DFT results

compound & space group & case & theory & result \\
\hline
defect chalcopyrite ZnAl$_{2}$Te$_{4}$ & - & carriers: electrons & hybrid DFT (HSE06) & minimum vertical separation between the two lowest conduction bands near the CBM (HSE06, up to 5 eV) 0.21 eV \\
perovskite GdGaO$_{3}$(121) surface & - & - & DFT (r2SCAN) & ionisation energy 6.50 eV \\
zinc gallium oxide Zn$_{2}$Ga$_{2}$O$_{5}$ & R3m & (11$\bar{2}$0) surface & DFT (r2SCAN) & semi-local DFT electron affinity (EA) 4.46 eV; depth of the valence band maximum below the vacuum level in semilocal DFT 6.17 eV \\
lithium lanthanum arsenide Li$_{3}$LaAs$_{2}$ & P$\bar{3}$m1 & - & r²SCAN+rVV10 & elongation ratio of the Wulff shape 1; Wulff shape flatness 1.17; area fraction of the dominant facet family in the Wulff shape 76 %; average surface energy of the equilibrium crystal shape 0.76 J/m2; E$_{f}$ of a 5 nm nanoparticle -1.051 eV/atom; ECS sphericity 0.859 \\
Dy2ScNbO7 & Imma & - & DFT (r2SCAN) & mean atomic volume 12.5 Å3/atom \\
europium iridium indium germanide EuIr$_{4}$In$_{2}$Ge$_{4}$ & I$\bar{4}$2m & - & DFT (r2SCAN) & mean atomic volume 19.1 Å3/atom \\
Zr2Mn3Ni & R-3m & (10-11) surface & DFT (r2SCAN) & r²SCAN ΔE$_{ads}$(O) -2.51 eV; r²SCAN ΔE$_{ads}$(C) 1.44 eV; E$_{ads}$(C) − E$_{ads}$(O) (r2SCAN) 3.94 eV \\
MgAg$_{6}$Al$_{3}$ intermetallic & P2$_{1}$/m & (010) surface & DFT (r2SCAN) & WF 4.38 eV \\